Simulation summary

Formula, Space group, Theory, Remark, Magnetic moment [μB/atom]
MgPtZn2, I4/mmm, PBEsol, -, 0.00
Mg2O4Pb, P21/c, r2SCAN, -, 0.00
Gd3Mg2NO11Si3, I-4, r2SCAN, the magnetic order is undecided, 0.00
ZrTi2O6, Pnma, r2SCAN, -, 0.00
Cu7S4, P-43m, r2SCAN, -, 0.00
CaTiGe, P4/nmm, r2SCAN, -, 0.52
GaKS2, I-42d, r2SCAN, -, 0.00
GeLiNaO4Sr, I-4, HSE06, -, 0.00